HSE06-D3(BJ)//r2SCAN+rVV10 with a ωB97M-V cluster correction run on Si(110) with a monolayer of H (one on each outermost Si atom), etch step (*Si)(*SiH)Si(OH)2 + H2O(g) → (*SiH)Si(OH)3 + *SiH (H2O breaking the Si-Si back bond; once the site has reacted with 1 H2O), simulation box with 1.25 nm² in-plane area (remark: r2SCAN+rVV10 missed its lab check on barriers) finished: activation barrier relative to the adsorbed reactants = 1.13 eV, relative TS energy (separated reactants = 0) = 0.67 eV, backward activation energy Ea,b = 2.25 eV, ΔE‡_overall (maximum of Ej − Ei with state j after state i) = 1.13 eV
r2SCAN+rVV10 run on β-phase Si3N4 (0001) surface functionalized with NH2 at 6.0 groups/nm² and NH at 6.0 groups/nm², etch step (*N)SiF3 + PF3(g) → *N(PF2) + SiF4(g) (PF3 breaking the last Si-N back bond; once the site has reacted with 2 HF), simulation box with 1.50 nm² in-plane area (remark: this method missed its lab check on barriers) finished: activation barrier relative to the adsorbed reactants = 1.91 eV, relative TS energy (separated reactants = 0) = 1.56 eV, activation energy Ea of the reverse reaction from an intermediate = 2.02 eV, ΔE_overall (maximum of later-state minus earlier-state energy, incl. desorption) = 1.91 eV